DFT results

We ran RPBE + transition-state theory with r2SCAN vibrations on Zr3Al (Pm-3m) (0.2 at.% excess Zr) (remark: the same calculation in r2SCAN missed its lab check on diffusion in compounds; leaves out a mechanism that could be faster; a lower path may exist) and found that its -d ln D/d(1/kBT) at 300 °C, D being the net-transport (not tracer) diffusivity of Zr is 3.16 eV, its log₁₀ of the Zr diffusivity for net mass transport (not the tracer diffusivity) in cm²/s at 100 °C is -42.3, its log₁₀ of the Zr diffusivity for net mass transport (not the tracer diffusivity) in cm²/s at 300 °C is -27.4 and its log₁₀ of the Zr diffusivity for net mass transport (not the tracer diffusivity) in cm²/s at 400 °C is -23.3.

When the reaction O-H* + (O)2WCl3* → (O)3WCl2* + HCl (later ligand exchange; following O-H* + WCl5 → O-WCl4* + HCl and then O-H* + O-WCl4* → (O)2WCl3* + HCl; the grafted W is bonded to two O of the surface) on amorphous SiO2 with 4.1 OH/nm² (1.45 nm² cell) is calculated with rev-vdW-DF2//r2SCAN+rVV10 (remark: not checked against measurements; one patch of a glass that a learned potential made), the reaction energy to separated products at the most favorable site found is 0.89 eV.

When a Cl atom (bonded to Mo) of intact adsorbed MoOCl4 on bare (110) face of NiAl (coverage 1.08 per nm²) is calculated with RPBE ΔSCF on r2SCAN+rVV10 geometries (remark: not checked against measurements; may be in another magnetic state; at best metastable, as a reacted form is lower; a charge-transfer final state, so the main line may lie higher), the Cl 2p3/2 XPS chemical shift referenced to Cl bonded to Mo in the free MoOCl4 molecule after addition of the adsorbate-free surface's work function is -3.44 eV.

When S(Ru) in Ru (P6_3/mmc) is calculated with PBEsol (remark: not checked against measurements), the formation energy above that of the most favorable S site is 0.00 eV.

We ran ωB97X-D3(BJ) on gaseous GeBr3I⁺ (doublet, cation of: tribromoiodogermane) and found that its Ge partial atomic charge (Hirshfeld) is 0.36 e, its least positive Hirshfeld partial charge among the bromine atoms is 0.07 e, its maximum Br partial atomic charge (Hirshfeld) is 0.13 e, its I partial atomic charge (Hirshfeld) is 0.38 e, its Hirshfeld Nα − Nβ for the Ge atom is 0.01 and its minimum Br atomic spin population (Hirshfeld) is 0.00.

We ran r2SCAN+rVV10 on the etch step Cl2(g) → Cl (held as an anion, near the surface but with no covalent bond to it) + Cl (on its neighbour Si and a further Si), with the surface's Si-Si parted (the first reaction of Cl2 near the Si-Si back bond of (*Si)3SiCl) on Si(111), with one Cl on each top Si atom (1.15 nm² cell) (remark: not checked against measurements) and found that its E_ads of the reactant prior to reaction (more negative = stronger binding) is -0.15 eV and its reaction energy referenced to the separated reactants is 1.25 eV.

We ran ωB97X-D3(BJ) on gaseous NiO(OH) (name: hydroxooxonickel) and found that its Ni partial atomic charge (Hirshfeld) is 0.52 e, its partial charge (Hirshfeld) of the lone O on central Ni is -0.27 e, its Hirshfeld partial charge of the OH fragment is -0.25 e, its Hirshfeld Nα − Nβ for the Ni atom is 1.76, its spin population (Hirshfeld) of the terminal oxygen attached to the central nickel is 1.07 and its spin population (Hirshfeld) of the hydroxido ligand is 0.16.

When the reaction O-H* + MoO2Cl2 → O-MoO2Cl* + HCl at a full inhibitor layer of butyltrihydroxysilane (bound by Si(nBu)(OH)3 + OH* → SiC4H11O3* + H2O; 3.6 per nm²), less one molecule per cell, on amorphous Al2O3 with 7.2 OH/nm² (1.11 nm² cell) is calculated with rev-vdW-DF2//r2SCAN+rVV10 (remark: not checked against measurements; an unconfirmed saddle; one patch of a glass that a learned potential made; the slab has a lower form), the ΔETS (vs. separated reactants) is -0.65 eV and the ETS − EIS, with the adsorbed state as initial state (IS) is 0.18 eV.

When gaseous FeH2⁺ (quartet, rearranged, cation of: iron dihydride) is calculated with ωB97X-D3(BJ), the Fe partial atomic charge (Hirshfeld) is 0.81 e, the Hirshfeld (stockholder) charge of each H atom is 0.10 e, the Hirshfeld Nα − Nβ for the Fe atom is 2.98 and the Hirshfeld ρs per H atom is 0.01.

When the reaction O-H* + Hf(NMe2)4 → O-Hf(NMe2)3* + HNMe2 (Hf(NMe2)4 = tetrakis(dimethylamido)hafnium) at a full inhibitor layer of (dimethylamino)trimethylsilane (bound by SiMe3(NMe2) + H* → SiC3H9* + C2H7N; 2.0 per nm²), less one molecule per cell, on β-Si3N4(0001) with 6.0 × 10¹⁴ cm⁻² OH and 6.0 × 10¹⁴ cm⁻² NH (1.50 nm² cell, gas at 10 Pa) is calculated with transition-state theory on ωB97M-V//r2SCAN+rVV10 (remark: not checked against measurements; from a constrained structure, not a true saddle; the slab has a lower form; with estimated vibrations), the log10 of the site-normalised net rate (s⁻¹) at 150 °C, parallel reactions not considered is 4.1, the log10 of the site-normalised net rate (s⁻¹) at 250 °C, parallel reactions not considered is 4.1 and the log10 of the site-normalised net rate (s⁻¹) at 350 °C, parallel reactions not considered is 4.0.

We ran detailed balance with unit sticking on rev-vdW-DF2 on chd adsorbed on Si-terminated tetragonal WSi2(112) (chd: 1,3-cyclohexadiene) (remark: this method missed its lab check on binding energies) and found that its common logarithm of the desorption rate coefficient k_des in s⁻¹ at 200 °C is -3.5, its common logarithm of the desorption rate coefficient k_des in s⁻¹ at 300 °C is 0.3 and its common logarithm of the desorption rate coefficient k_des in s⁻¹ at 400 °C is 3.0.

When one Mn atom on free-standing monolayer 1H-MoTe2 with one Te vacancy in the upper face (where it lands from below) is calculated with r2SCAN+rVV10 (remark: this method missed its lab check), the height relative to the layer mid-plane (negative below) is -1.67 Å.

When a C atom (bonded to 2 C and O, and to Ru of the surface; one of 2 alike) of intact adsorbed acetylacetone (enol) on bare RuAl(110) (coverage 1.00 per nm²) is calculated with RPBE ΔSCF on r2SCAN+rVV10 geometries (remark: not checked against measurements), the core-level C 1s binding-energy shift (relative to C bonded to O and 2 C in gaseous Hacac, 1.31, 1.38 and 1.49 Å from its heavy neighbours, after adding the adsorbate-free surface's work function) is -2.21 eV.

When Al(N(CH3)2)2Br* → Al(N(CH3)2)Br* + N(CH3)2* on the Al-terminated Al3Ta(110) surface is calculated with harmonic transition-state theory on r2SCAN+rVV10//rev-vdW-DF2 (remark: the same calculation in rev-vdW-DF2 missed its lab check on barriers), the log10(kf/s⁻¹) at 200 °C is 2.3, the log10(kf/s⁻¹) at 300 °C is 4.2, the log10(kf/s⁻¹) at 400 °C is 5.6, the log₁₀(k_−1/s⁻¹), reverse step, per site with θ = 1 for each reacting adsorbate, T = 300 °C is 7.0 and the log10 of the probability of reaction per surface impingement from the gas at 300 °C is 0.0.

When interstitial O at the metastable form of the coincidence interface of Si-terminated NiSi2(111) with N-terminated TiN(111) (one solute atom per 0.88 nm², matched at 7:12 surface cells, rotated by 10.9°, TiN strained by -2.8% and -2.8%) is calculated with PBEsol (remark: the same calculation in r2SCAN missed its lab check; an idealized interface, with no sites tried inside the TiN; the clean interface may be only metastable; a lower, rearranged form isn't counted; the fracture surfaces are metastable; a lower, rearranged form on a fracture surface isn't counted; the conductor would break within itself first), the ΔW_sep per solute atom (Rice-Wang), solute on the TiN fracture surface, negative for embrittlement is 2.27 eV.

When Ag1 In2 Na3 (Fd-3m) (r2SCAN structure) is calculated with LAK + Boltzmann transport with a constant mean free path (remark: the same calculation in r2SCAN missed its lab check; may not be converged), the ordinary Hall coefficient for ωcτ ≪ 1 at 295 K (RH < 0 for electrons) is 4.51 ×10⁻¹⁰ m³/C.